DFT results

Formula & System & Functional & Remark & ΔE$_{ads}$ (negative means binding) [eV] \\
\hline
SiMe3(OEt) adsorbed on amorphous SiO2 with 2.1 OSiMe3 and 2.1 OH per nm² & non-dissociative adsorption, θ = 0.69 nm⁻² & RPBE-D3//r2SCAN+rVV10 & not checked against measurements; one small patch, and a learned potential made the glass; the surface is metastable, as it has a lower form & -0.93 \\